Computed values

optB88-vdW//rev-vdW-DF2 predicts that the dissociation of adsorbed Al(CH3)3Cl into adsorbed Al(CH3)3 and Cl on W(110) (remark: the same calculation in rev-vdW-DF2 missed its lab check; a bond is so stretched that an adsorbate may be little more than its pieces; the barrier may be far too high, as the path may not begin at the reactant's lowest pose; further bonds break past the saddle) has an activation barrier from the adsorbed reactant of 1.25 eV. LAK ΔSCF on r2SCAN geometries predicts that an In atom (with a share of the trapped electrons; neighbours O at 2.13, 2.22 and 2.32 Å; nearest metal Zn at 2.65 Å; 1.7 Å from the defect) at an O vacancy (charge 0; the missing O was bonded to 1 In and 2 Zn; nearest metals In at 1.7 Å, Zn at 1.7 Å, Zn at 2.9 Å, Ga at 3.1 Å and Ga at 3.3 Å) in low-density amorphous structure of InGaZnO4 at 5.24 grams per cubic centimetre (remark: not checked against measurements; a learned potential made the glass) has a core-level In 3d binding-energy shift (relative to its element's mean in the defect-free film) of -0.17 eV. ωB97M-V//PBE0-D3(BJ) gives the gas-phase reaction Hf(NMe2)3(acac) → Hf(NMe2)2(acac) + NMe2 (acac: acetylacetonato) (remark: not checked against measurements) a bond dissociation enthalpy at 298 K of 317.7 kJ/mol, a Gibbs energy of reaction at 298 K and 1 bar of 258 kJ/mol, a Gibbs energy of reaction at 500 K and 1 bar of 216 kJ/mol and a Gibbs energy of reaction at 700 K and 1 bar of 176 kJ/mol. transition-state theory on r2SCAN+rVV10 predicts that the reaction Si2H5* + H* → SiH2* + SiH4(g) (elimination from an adsorbed fragment; the group's SiH3 leaves with the other site's H, and its Si atom bonds to that site) at two bonded surface atoms (Si-Si2H5 and Si-H) on otherwise saturated H/Si(110) surface (1.25 nm² supercell) (remark: not checked against measurements; a lower path may exist) has a log10 of the rate constant of crossing the barrier in s⁻¹ (400 °C) of -8.2, a log10 of the rate constant of crossing the barrier in s⁻¹ (600 °C) of -3.3, a log10 of the rate constant of crossing the barrier in s⁻¹ (800 °C) of -0.2 and a log10 of the rate constant of crossing the barrier in s⁻¹ (1000 °C) of 1.9. PBEsol on HSE06 geometries gives the mean line of the regular P atoms inside the GaP in a stack of coherently strained GaP on (001) silicon (remark: one small model of the interface) a standard deviation over atoms of the initial-state P 2p shift of 0.01 eV. DFT (r2SCAN) gives Mg hopping between interstitial positions in baddeleyite-type HfO2 (path: the lowest for long-range travel within one plane, charge +2) (remark: a rival form or path lies close; not checked against measurements) a migration barrier at a hydrostatic volume change of -1.5% of 2.957 eV, a migration barrier at a hydrostatic volume change of +1.5% of 2.518 eV, a migration barrier at -2% biaxial strain in the (001) plane of 2.942 eV, a migration barrier at +2% biaxial strain in the (001) plane of 2.511 eV, a migration barrier at -1% strain under uniaxial stress along [100] of 2.811 eV and a migration barrier at +1% strain under uniaxial stress along [100] of 2.675 eV. DFT (r2SCAN) predicts that an In atom (bonded to 5 O; 3.45 Å from the defect) at an O vacancy holding one H (charge +1; as H on metal; the missing O was bonded to 1 In, 1 Ga and 1 Zn; nearest metals Ga at 1.8 Å, In at 2.0 Å, Zn at 2.8 Å, In at 3.4 Å and Zn at 3.7 Å) in amorphous In-Ga-Zn-O (In:Ga:Zn = 5:1:6) (remark: not checked against measurements; a learned potential made the glass; without the cell's charged background, about 0.2 eV higher per unit of positive charge; with the core hole its sign may differ) has an initial-state In 1s binding-energy shift (relative to its element's mean in the defect-free film) of -0.01 eV and an initial-state In 1s binding-energy shift (relative to the same atom without the defect) of 0.04 eV. hybrid DFT (HSE06) gives the point defect C_i in baddeleyite (ZrO2) (charge -1, spin 1/2, about C1 symmetry, nucleus: C with 1 O at 1.40 Å and 3 Zr at 2.19 to 2.47 Å, part of the defect and with the most spin) (remark: this charge is never the stable one) an isotropic ¹³C hyperfine coupling a of 34.4 MHz, an axial ¹³C hyperfine coupling b (A∥ = a + 2b) of 53.1 MHz, a net spin on the atom (in its Voronoi cell) of 0.566 electrons, a net s spin on the atom (in its PAW sphere) of 0.014 electrons and a net p spin on the atom (in its PAW sphere) of 0.283 electrons. scalar-relativistic LDA predicts that an isolated pair of neutral W atoms (lowest electronic state found, relative to the separate atoms) (remark: not checked against measurements; lacks spin-orbit coupling, which matters here) has an interaction energy (1.8 Å apart) of -5.511 eV and an interaction energy (2 Å apart) of -6.902 eV. DFT (PBEsol) predicts that Mg-substituted wurtzite ZnO (25% of all cation sites) with neighboring c-plane cation layers filled one by one (homogeneous ferroelectric switching via the layered hexagonal (h-BN-like) state, Zn36Mg12O48 supercell, zero external stress) has a spontaneous polarization (half the charge switched along c) of 82.7 μC/cm². r2SCAN+rVV10 gives the reaction O-Hf(NEtMe)3* + NH3 → O-Hf(NH2)(NEtMe)2* + HNEtMe (co-reactant's ligand exchange; following O-H* + Hf(NEtMe)4 → O-Hf(NEtMe)3* + HNEtMe; the grafted Hf is bonded to one O and one OH of the surface) on α-cristobalite SiO2(101) surface with a single-silanol density of 4.9 nm⁻² (1.63 nm² surface cell) a zero-point correction to the adsorption energy before reaction of 0.09 eV. ωB97M-V/SMD//B3LYP-D4 gives the intermediate in the aqueous oxidation of the Si-Si bond of Si(GeH3)2(OH)-SiH3 (a cluster model of SiGe) by H2O2 (3 further explicit waters, etchant at 1 mol/L, multistep oxidation; at this point: adduct) a Si-Si Wiberg bond order (bond to the leaving group) of 0.93, an intrinsic atomic orbital charge on the central Si of 0.77 e and an intrinsic atomic orbital charge on the leaving Si of 0.33 e. HSE06 (relaxed in HSE06) predicts that F on O's site in amorphous In-Ga-Zn oxide (In:Ga:Zn = 1:3:6) (at an O site originally bonded to Ga at 1.93 Å, Zn at 1.96 Å, Zn at 1.99 Å, Zn at 2.05 Å) (remark: a learned potential made the glass; not checked against measurements; one site in one model) has a transition level below conduction band (+1/-1) of -0.81 eV. DFT (r2SCAN) predicts that a Zn atom (bonded to 5 O; to 4 O without the defect; 3.78 Å from the defect) at interstitial H (charge +1; as a hydroxyl; nearest metals Zn at 2.3 Å, Ga at 2.5 Å, Zn at 2.5 Å, In at 2.6 Å and Zn at 2.9 Å) in amorphous In-Ga-Zn oxide (In:Ga:Zn = 1:1:4) (remark: not checked against measurements; a learned potential made the glass; includes a lasting rearrangement of the glass; without the cell's charged background, about 0.2 eV higher per unit of positive charge; with the core hole its sign may differ) has an initial-state Zn 1s binding-energy shift (relative to its element's mean in the defect-free film) of 0.38 eV and an initial-state Zn 1s binding-energy shift (relative to the same atom without the defect) of -0.01 eV. PBE0-D3(BJ)//ωB97X-D3(BJ) gives the dissociation of HfHF2 into HfHF and F in the gas phase (remark: not checked against measurements) a bond dissociation energy at 0 K of 6.97 eV. transition-state theory on rev-vdW-DF2//r2SCAN+rVV10 gives the reaction HfCp(NMe2)3 → C11H22HfN3* + H* (by C-H scission; HfCp(NMe2)3 = (cyclopentadienyl)tris(dimethylamido)hafnium) at a full inhibitor layer of 2,2,6,6-tetramethyl-3,5-heptanedione (enol) (bound by Hthd → C11H19O2* + ½ H2; 1.9 per nm²), less one molecule per cell, on clean Ru(0001) (in-plane cell area 1.57 nm², pressure of the gas 10 Pa) (remark: not checked against measurements; assumes that the H is carried off; the inhibitors move aside, over an unknown barrier; with estimated vibrations) a log10 of the net rate per site in s⁻¹, ignoring competing reactions (150 °C) of 3.4, a log10 of the net rate per site in s⁻¹, ignoring competing reactions (250 °C) of 3.9 and a log10 of the net rate per site in s⁻¹, ignoring competing reactions (350 °C) of 2.6.